First-principles data

* monoclinic hafnium dioxide, Ca–N complex (Ca(Hf)–N(O)), charge +2, spin 1/2, on the O site with 3 Hf at a mean 2.08 Å, about C1 symmetry, nucleus: Hf with 6 O at 2.01 to 2.24 Å, 3.14 Å from the atom with the most spin: DD-PBE0 on HSE06 geometries local spin population from Voronoi analysis 0.009 electrons
* hafnium zirconate (space group #7), Pt atom occupying a Hf lattice site (Pt(Hf)), polar orthorhombic phase, Hf and Zr in alternate (001) planes, charge +1, spin 1/2, about C1 symmetry, nucleus: Hf with 7 O at 2.01 to 2.43 Å, 2.43 Å from the atom with the most spin: hybrid DFT (HSE06) local spin population from Voronoi analysis -0.004 electrons, d contribution to the site's PAW-sphere spin magnetisation -0.004 electrons
* zinc-blende GaAs (space group F-43m), Be on Ga's site next to O on As's site, charge -1, spin 1/2, about Cs symmetry, nucleus: Ga with 3 As at 2.46 Å, with the most spin: hybrid DFT (HSE06) (remark: this charge is never the stable one) local spin population from Voronoi analysis 0.410 electrons, PAW-sphere s spin population of the atom 0.117 electrons, p-orbital spin population in the atom's PAW sphere 0.195 electrons, d contribution to the site's PAW-sphere spin magnetisation -0.002 electrons
* hexagonal gallium mononitride, Mn–O complex (Mn(Ga)–O(N)), charge 0, spin 5/2, about Cs symmetry, nucleus: Mn with 3 N at 2.05 Å and 1 O at 2.16 Å, part of the defect and with the most spin: DD-PBE0 on HSE06 geometries local spin population from Voronoi analysis 4.549 electrons
* anatase TiO2 (space group I41/amd), Mn on Ti's site, charge -1, spin 2, about D2d symmetry, nucleus: Ti with 6 O at 1.92 to 2.02 Å, 3.02 Å from the atom with the most spin, mean of 4 alike: hybrid DFT (HSE06) local spin population from Voronoi analysis 0.009 electrons, PAW-sphere s spin population of the atom 0.001 electrons, d contribution to the site's PAW-sphere spin magnetisation 0.009 electrons
* rutile SnO2, rhenium dopant on a tin site, charge +2, spin 1/2, about D2h symmetry, nucleus: Sn with 6 O at 2.04 to 2.17 Å, 3.76 Å from the atom with the most spin, mean of 4 alike: r²SCAN on HSE06 geometries local spin population from Voronoi analysis 0.004 electrons
* cubic Y2O3 (space group Ia-3), vanadium (V, which isn't a vacancy) on Y's site, charge -1, spin 3/2, on the Y site with 6 O at a mean 2.28 Å, about S6 symmetry, nucleus: V with 6 O at 2.27 Å, part of the defect and with the most spin: r²SCAN on HSE06 geometries local spin population from Voronoi analysis 2.731 electrons
* wurtzite aluminium nitride, Ge–vacancy complex (Ge(Al)–v(N)), charge -3, spin 1/2, about Cs symmetry, nucleus: Al with 4 N at 1.83 to 2.02 Å, 2.77 Å from the atom with the most spin: hybrid DFT (HSE06) local spin population from Voronoi analysis -0.001 electrons, PAW-sphere s spin population of the atom -0.001 electrons, p-orbital spin population in the atom's PAW sphere -0.001 electrons
* diamond cubic elemental silicon (space group #227), Se–Ni complex (Se(Si)–Ni(i)), charge +1, spin 1/2, about Cs symmetry, nucleus: Si with 1 Ni at 2.31 Å, 3 Si at 2.34 to 2.36 Å and 1 Se at 2.68 Å, 4.21 Å from the atom with the most spin, mean of 2 alike: r²SCAN on HSE06 geometries (remark: probably depends on the cell's size) local spin population from Voronoi analysis 0.084 electrons
* 4H-SiC (space group P63mc), Cl on C's site next to vanadium (V, which isn't a vacancy) on Si's site, 4H polytype, charge +1, spin 3/2, on the quasi-cubic site of C and the quasi-cubic site of Si, about Cs symmetry, nucleus: V with 4 C at 1.98 to 2.43 Å and 1 Cl at 2.35 Å, part of the defect and with the most spin: DD-PBE0 on HSE06 geometries local spin population from Voronoi analysis 1.754 electrons
* diamond-cubic germanium, Bi–C complex (Bi(Ge)–C(Ge)), at the measured lattice, charge 0, spin 1/2, about C3v symmetry, nucleus: Bi with 1 C at 2.56 Å and 3 Ge at 2.71 to 2.72 Å, part of the defect, 2.56 Å from the atom with the most spin: DD-PBE0 on HSE06 geometries local spin population from Voronoi analysis 0.064 electrons
* disilicon dinitride oxide (space group #36), Co atom occupying a Si lattice site (Co(Si)), charge -2, spin 3/2, about C1 symmetry, nucleus: Si with 1 O at 1.64 Å and 3 N at 1.64 to 1.74 Å, 2.98 Å from the atom with the most spin: r²SCAN on HSE06 geometries local spin population from Voronoi analysis 0.007 electrons
* zircon-type ZrSiO4, N atom occupying an O lattice site (N(O)), charge +2, spin 1/2, about C1 symmetry, nucleus: Si with 4 O at 1.60 to 1.78 Å, 2.58 Å from the atom with the most spin: PBEsol on HSE06 geometries (remark: a lower, rearranged state exists) local spin population from Voronoi analysis 0.012 electrons
* zinc-blende InP (space group F-43m), vacancy of In next to interstitial H, charge -1, spin 1/2, about Cs symmetry, nucleus: In with 4 P at 2.53 to 2.59 Å, 6.41 Å from the atom with the most spin, mean of 2 alike: DD-PBE0 on HSE06 geometries local spin population from Voronoi analysis 0.007 electrons
* bixbyite In2O3 (space group Ia-3), Hf on In's site next to interstitial F, charge +1, spin 1/2, on the In site with 6 O at a mean 2.19 Å, about C1 symmetry, nucleus: In with 6 O at 2.11 to 2.34 Å, 2.34 Å from the atom with the most spin: DD-PBE0 on HSE06 geometries (remark: a lower, rearranged state exists) local spin population from Voronoi analysis -0.003 electrons
* hexagonal boron nitride, B–vacancy complex (B(N)–v(N)), at the measured lattice, charge 0, spin 1/2, about Cs symmetry, nucleus: B with 1 N at 1.49 Å and 1 B at 1.63 Å, 1.63 Å from the atom with the most spin: hybrid DFT (HSE06) local spin population from Voronoi analysis 0.227 electrons, PAW-sphere s spin population of the atom 0.007 electrons, p-orbital spin population in the atom's PAW sphere 0.092 electrons
* monoclinic ZrO2 (space group P21/c), C on O's site next to La on Zr's site, charge 0, spin 1/2, on the O site with 4 Zr at a mean 2.21 Å, about C1 symmetry, nucleus: C with 1 O at 1.39 Å, 3 Zr at 2.15 to 2.54 Å and 1 La at 2.57 Å, part of the defect and with the most spin: r²SCAN on HSE06 geometries local spin population from Voronoi analysis 0.580 electrons
* hexagonal lanthanum(III) oxide, Al–N complex (Al(La)–N(O)), charge +2, spin 1/2, on the O site with 4 La at a mean 2.39 Å, about C1 symmetry, nucleus: La with 7 O at 2.39 to 2.75 Å, 5.42 Å from the atom with the most spin: PBEsol on HSE06 geometries local spin population from Voronoi analysis 0.002 electrons
* zinc-blende SiGe (space group F-43m), Ir on Si's site, an ordered alloy, charge 0, spin 1/2, about C3v symmetry, nucleus: Ir with 4 Ge at 2.38 to 2.39 Å, part of the defect and with the most spin: r²SCAN on HSE06 geometries local spin population from Voronoi analysis 0.285 electrons
* hafnon (hafnium(IV) silicate), La–vacancy complex (La(Hf)–v(O)), charge +2, spin 1/2, about C1 symmetry, nucleus: Hf with 8 O at 2.04 to 2.29 Å, 2.1 Å from the atom with the most spin: DD-PBE0 on HSE06 geometries (remark: the defect's images may have set the spin's place) local spin population from Voronoi analysis -0.013 electrons
* beta-trisilicon tetranitride, Hf–O complex (Hf(Si)–O(i)), charge -1, spin 1/2, about C1 symmetry, nucleus: Si with 4 N at 1.76 to 1.85 Å and 1 O at 1.79 Å, 1.79 Å from the atom with the most spin: hybrid DFT (HSE06) (remark: this charge is never the stable one) local spin population from Voronoi analysis -0.010 electrons, PAW-sphere s spin population of the atom -0.003 electrons, p-orbital spin population in the atom's PAW sphere -0.005 electrons, d contribution to the site's PAW-sphere spin magnetisation -0.001 electrons
* alpha-aluminium oxide, Pt in an interstitial position (Pt(i)), charge -1, spin 1/2, about C1 symmetry, nucleus: Pt with 3 O at 2.15 to 2.24 Å and 4 Al at 2.29 to 2.31 Å, part of the defect and with the most spin: DD-PBE0 on HSE06 geometries (remark: this charge is never the stable one) local spin population from Voronoi analysis 0.220 electrons
* zincblende gallium monophosphide, Cd–Cd complex (Cd(Ga)–Cd(Ga)), charge -1, spin 1/2, about C2v symmetry, nucleus: Ga with 4 P at 2.33 to 2.37 Å, 4.48 Å from the atom with the most spin, mean of 4 alike: hybrid DFT (HSE06) local spin population from Voronoi analysis -0.002 electrons, PAW-sphere s spin population of the atom -0.001 electrons, p-orbital spin population in the atom's PAW sphere -0.003 electrons, d contribution to the site's PAW-sphere spin magnetisation 0.003 electrons